Calculated properties

| compound | case | functional | remark | reaction energy from the separated reactants to the product [eV] |
|---|---|---|---|---|
| dimer-reconstructed Si(100)-(2×1) surface with each dimer atom capped by one Br | etch step (*Si)2SiBr2 + Cl(g) → (*Si)SiBr2Cl + *Si• (Cl• breaking the Si-Si back bond; once the site has reacted with 1 Br2), 1.18 nm² cell | HSE06-D3(BJ)//r2SCAN+rVV10 with a ωB97M-V cluster correction | not checked against measurements; includes the strain of a crowded layer; one ligand starts as a bridge to another atom; other bonds change too; without the halogen atom's spin-orbit coupling | -2.25 |
| clean β-Ga₂O₃(010) | ligand transfer O* + CCl4 → O-CCl3* + Cl*, which hands Cl to a top Ga atom (originally bonded to 3 O), 1.37 nm² cell | HSE06-D3(BJ)//r2SCAN+rVV10 | not checked against measurements; includes a rearrangement of the surface; the surface is metastable, as it has a lower form | -3.12 |